According to r2SCAN+rVV10, dicesium disulfide [P-62m] has a ρ_calc of 3.54 g/cm^3, a decomposition energy ΔE_d (compound minus competing phases) of 13 meV/atom and an E_coh of 3.08 eV atom⁻¹. When Cs2S2 (Immm) is measured, the density is 3.83 g/cm³.